First-principles data

Task: estimate the HISS result for an O vacancy with added H near the interface of amorphous Al2O3 on bixbyite In2O3(001) (4.7 Å into the bixbyite In2O3 from interface 1) (remark: one site in one model; the passivant doesn't stay bonded at the defect; its depth differs with its charge; the same calculation in HSE06 missed its lab check).
Answer: ε(+3/+1) − E$_{VBM}$ of bixbyite In$_{2}$O$_{3}$ 2.70 eV